Calculated properties

Ba2Sc2Bi2S (I4/mmm) was studied in r2SCAN+rVV10, where its N(E_F) including spin-orbit coupling equals 0.92 per eV per atom. Sr2Ir2Ga2B (No. 12) was studied in r²SCAN, where its N(E_F) including spin-orbit coupling equals 0.44 per eV per atom. NbPt2Be (P4/mmm) was studied in r²SCAN, where its N(E_F) including spin-orbit coupling equals 0.36 per eV per atom and its cohesive energy with SOC equals 5.88 eV atom⁻¹. Within r²SCAN, ordered W0.5Mo0.5 (No. 67) is found to have a N(E_F) including spin-orbit coupling of 0.44 per eV per atom. La6TeSe2S3 (C2/m) was studied in r2SCAN+rVV10, where its N(E_F) including spin-orbit coupling equals 0.44 per eV per atom. Within r²SCAN, NpRh3Zn2 (No. 164) is found to have a N(E_F) including spin-orbit coupling of 0.73 per eV per atom. BaNi2SbAs (I4mm) was studied in r²SCAN, where its N(E_F) including spin-orbit coupling equals 0.69 per eV per atom. Within r2SCAN+rVV10, Cu2SbSe3 (No. 12) is found to have a N(E_F) including spin-orbit coupling of 0.54 per eV per atom. ordered Ta2.5Nb0.5Ru2 (No. 12) was studied in r²SCAN, where its N(E_F) including spin-orbit coupling equals 0.71 per eV per atom and its cohesive energy with SOC equals 7.18 eV atom⁻¹. Within r²SCAN, La3UZr2N6 (No. 12) is found to have a N(E_F) including spin-orbit coupling of 0.32 per eV per atom. Within r²SCAN, Hf2TaAg (No. 123) is found to have a N(E_F) including spin-orbit coupling of 0.66 per eV per atom. Within r²SCAN, Rb6Au4F (P4/mnc) is found to have a N(E_F) including spin-orbit coupling of 0.36 per eV per atom. Within r²SCAN, Mo2OsB2 (Pnnm) is found to have a N(E_F) including spin-orbit coupling of 0.57 per eV per atom. SrFe4Am3O12 (No. 6) was studied in r2SCAN+U, where its N(E_F) including spin-orbit coupling equals 0.50 per eV per atom. YSc2ZrSb2 (No. 107) was studied in r²SCAN, where its N(E_F) including spin-orbit coupling equals 0.79 per eV per atom. Within r²SCAN, ThWB4 (No. 65) is found to have a N(E_F) including spin-orbit coupling of 0.34 per eV per atom. Within r²SCAN, TiTe (No. 62) is found to have a N(E_F) including spin-orbit coupling of 0.54 per eV per atom. HfCr2Al4 (No. 139) was studied in r²SCAN, where its N(E_F) including spin-orbit coupling equals 0.16 per eV per atom and its cohesive energy with SOC equals 4.18 eV atom⁻¹. Within r²SCAN, SrLaAuZn (F-43m) is found to have a N(E_F) including spin-orbit coupling of 0.61 per eV per atom. Ac5TlAl5 (No. 187) was studied in r²SCAN, where its N(E_F) including spin-orbit coupling equals 0.67 per eV per atom. Within r²SCAN, MgTiIrCu (No. 216) is found to have a N(E_F) including spin-orbit coupling of 0.57 per eV per atom and a cohesive energy with SOC of 4.62 eV atom⁻¹. Pd2Pt9Sb (No. 123) was studied in r²SCAN, where its N(E_F) including spin-orbit coupling equals 1.08 per eV per atom. PbZr2O2 (No. 139) was studied in r²SCAN, where its N(E_F) including spin-orbit coupling equals 0.49 per eV per atom. Within r²SCAN, Mg4Pd5Au4 (No. 87) is found to have a N(E_F) including spin-orbit coupling of 0.34 per eV per atom.